DFT results

rhombohedral PuIn2LiBr6 (R-3) by r2SCAN+rVV10 → magnetisation 0.18 T
orthorhombic CrCs3Se2S2 (Fmm2) by r2SCAN+rVV10 → magnetisation 0.040 T, spin polarisation at Fermi level 100 %
TlSrUBr6 (P-31c) by r2SCAN+U → magnetisation 0.096 T
tetragonal Bi2Eu2RbCs (P4mm) by r2SCAN+rVV10 → magnetisation 0.59 T
EuGe2I6 (C2/m) by r2SCAN+rVV10 → magnetisation 0.24 T
W3MnB4 (Pmm2) by DFT (r2SCAN) → magnetisation 0.39 T, spin polarisation at Fermi level -10 %
tetragonal InAu2Zr3 (P4/mmm) by DFT (r2SCAN) → magnetisation 0.006 T, spin polarisation at Fermi level 0.0 %
rhombohedral MnSrNa2Br6 (R3) by r2SCAN+U+rVV10 → magnetisation 0.20 T
monoclinic Pd2Co (C2/m) by DFT (r2SCAN) → magnetisation 0.77 T, spin polarisation at Fermi level -66 %
monoclinic FeTaTi4 (C2/m) by DFT (r2SCAN) → magnetisation 0.057 T, spin polarisation at Fermi level 17 %
Cs3Na2ZnF9 (P-3m1) by DFT (r2SCAN) → magnetisation 0.092 T, spin polarisation at Fermi level -100 %
SnMoF6 (C2/m) by r2SCAN+U → magnetisation 0.16 T
Ra2Cu(OH)6 (P21/c) by DFT (r2SCAN) → magnetisation 0.067 T
triclinic Ti2NpLi3S6 (P-1) by DFT (r2SCAN) → magnetisation 0.32 T, spin polarisation at Fermi level 100 %
hexagonal Mn3Zr3Ge2Si (P-62m) by DFT (r2SCAN) → magnetisation 0.63 T, spin polarisation at Fermi level 42 %
orthorhombic AlFe6Mn (Cmmm) by DFT (r2SCAN) → magnetisation 1.23 T, spin polarisation at Fermi level -66 %
orthorhombic WBiO4 (Cmcm) by r2SCAN+U → magnetisation 0.14 T, spin polarisation at Fermi level 100 %
Ac2FePuO8 (P-1) by r2SCAN+U → magnetisation 0.25 T
trigonal NiBa2C2 (P-3m1) by DFT (r2SCAN) → magnetisation 0.12 T, spin polarisation at Fermi level 15 %
hexagonal Ni5Sc (P6/mmm) by DFT (r2SCAN) → magnetisation 0.30 T, spin polarisation at Fermi level -51 %
monoclinic UMnLi2Te4 (P2/m) by r2SCAN+rVV10 → magnetisation 0.38 T, spin polarisation at Fermi level 100 %
monoclinic NiPbK2O4 (C2) by r2SCAN+U → magnetisation 0.18 T
LiAgRhF6 (P-31c) by DFT (r2SCAN) → magnetisation 0.10 T, spin polarisation at Fermi level -100 %
tetragonal IrFeTi4 (P4/mmm) by DFT (r2SCAN) → magnetisation 0.032 T, spin polarisation at Fermi level -13 %
CrCoP2 (Pmn21) by DFT (r2SCAN) → magnetisation 0.52 T, spin polarisation at Fermi level -46 %
rhombohedral U4CeO10 (R-3m) by r2SCAN+U → magnetisation 0.45 T, spin polarisation at Fermi level 100 %
monoclinic Al3EuCaO7 (P21) by DFT (r2SCAN) → magnetisation 0.46 T
monoclinic Ti2Mn2O7 (C2/m) by r2SCAN+U → magnetisation 0.68 T
LiHgPu2O8 (Cmmm) by DFT (r2SCAN) → magnetisation 0.21 T
NaLa2PtO6 (P21/c) by DFT (r2SCAN) → magnetisation 0.087 T, spin polarisation at Fermi level -95 %
WNi14Ga (P4/mmm) by DFT (r2SCAN) → magnetisation 0.40 T, spin polarisation at Fermi level -71 %
trigonal RhSrTeO6 (P-31c) by DFT (r2SCAN) → magnetisation 0.092 T